YCuGa in C2/m, monoclinic
functional: BEEF-vdW
near-Fermi-level density of states (DOS, window half-width ≈ 0.2 eV): 0.549 states/eV per atom